First-principles data

Q: What does scalar-relativistic Hartree-Fock give for an isolated pair of neutral Nb and Mo atoms (lowest electronic state found, relative to the separate atoms) (remark: not checked against measurements)?
A: The V(r = 0.3 Å) is 10359.2 eV, the V(r = 0.35 Å) is 7024.6 eV, the V(r = 0.4 Å) is 5011.2 eV, the V(r = 0.45 Å) is 3512.7 eV, the V(r = 0.5 Å) is 2522.9 eV and the V(r = 0.6 Å) is 1414.7 eV.

Q: What does scalar-relativistic CCSD(T) give for the isolated neutral Li–Os diatomic system (pair energy minus the sum of the isolated-atom energies, lowest state found) (remark: not checked against measurements; lacks spin-orbit coupling, which matters here)?
A: The V(r = 1.3 Å) is 7.017 eV, the V(r = 1.4 Å) is 4.311 eV, the V(r = 1.5 Å) is 2.489 eV, the V(r = 1.6 Å) is 1.196 eV, the V(r = 1.8 Å) is -0.445 eV and the V(r = 2 Å) is -1.267 eV.

Q: What does scalar-relativistic CCSD(T) give for an isolated pair of neutral F and Hf atoms (lowest electronic state found, relative to the separate atoms) (remark: not checked against measurements)?
A: The V(r = 0.2 Å) is 10146.7 eV, the V(r = 0.25 Å) is 6204.8 eV, the V(r = 0.3 Å) is 4016.2 eV, the V(r = 0.35 Å) is 2667.5 eV, the V(r = 0.4 Å) is 1828.6 eV and the V(r = 0.45 Å) is 1294.0 eV.

Task: estimate the scalar-relativistic CCSD(T) result for the isolated neutral He–N diatomic system (pair energy minus the sum of the isolated-atom energies, lowest state found) (remark: not checked against measurements).
Answer: V(r = 0.25 Å) 264.7 eV, V(r = 0.3 Å) 177.0 eV, V(r = 0.35 Å) 120.7 eV, V(r = 0.4 Å) 83.52 eV, V(r = 0.45 Å) 58.57 eV and V(r = 0.5 Å) 41.60 eV